amorphous Te₅₀S₄₀Si₁₀ by r2SCAN with HSE06's shift (remark: a learned potential made the glass; this method failed a lab check: Tauc gap, between like materials) -> calculated Tauc optical gap 0.824 eV
amorphous Si₀.₆₉Y₀.₃₁O₀.₆₃N₀.₈₁ by r2SCAN with HSE06's shift (remark: a learned potential made the glass) -> calculated Tauc optical gap 4.30 eV, refractive index at 633 nm 1.980
amorphous La70Zr30 oxynitride with 30% N by r2SCAN with HSE06's shift (remark: a learned potential made the glass) -> calculated Tauc optical gap 3.16 eV, refractive index at 633 nm 2.319
amorphous (SiO₂)₀.₅₉₂(TiO₂)₀.₂₂₅(Y₂O₃)₀.₁₀₁(La₂O₃)₀.₀₈₃ by r2SCAN with HSE06's shift (remark: a learned potential made the glass) -> calculated Tauc optical gap 4.43 eV, refractive index at 633 nm 1.828
amorphous Ge₉As₄₁Sb₁₁Te₃₉ (at.%) by r2SCAN with HSE06's shift (remark: a learned potential made the glass; this method failed a lab check: Tauc gap, between like materials) -> calculated Tauc optical gap 0.655 eV
amorphous Ge₂₀Si₅Te₃₀Se₄₅ (at.%) by r2SCAN with HSE06's shift (remark: a learned potential made the glass; this method failed a lab check: Tauc gap, between like materials) -> calculated Tauc optical gap 1.06 eV
amorphous Sn₁₅As₅₀Te₃₅ (at.%) by r2SCAN with HSE06's shift (remark: a learned potential made the glass; this method failed a lab check: Tauc gap, between like materials) -> calculated Tauc optical gap 0.457 eV
amorphous Si94B6 oxynitride with 82% N by r2SCAN with HSE06's shift (remark: a learned potential made the glass) -> calculated Tauc optical gap 4.70 eV, refractive index at 633 nm 1.950
amorphous Ge₃₇As₂₂Se₃₀S₁₁ (at.%) by r2SCAN with HSE06's shift (remark: a learned potential made the glass; this method failed a lab check: Tauc gap, between like materials) -> calculated Tauc optical gap 1.09 eV
amorphous Sb₆₀S₄₀ by r2SCAN with HSE06's shift (remark: a learned potential made the glass; this method failed a lab check: Tauc gap, between like materials) -> calculated Tauc optical gap 0.645 eV
amorphous Ge₃₁Si₁₉Te₃₆S₁₄ (at.%) by r2SCAN with HSE06's shift (remark: a learned potential made the glass; this method failed a lab check: Tauc gap, between like materials) -> calculated Tauc optical gap 0.777 eV
amorphous Si₀.₇₇Zr₀.₁₄Y₀.₀₉O₀.₈₄N₀.₇₄ by r2SCAN with HSE06's shift (remark: a learned potential made the glass) -> calculated Tauc optical gap 3.78 eV, refractive index at 633 nm 1.906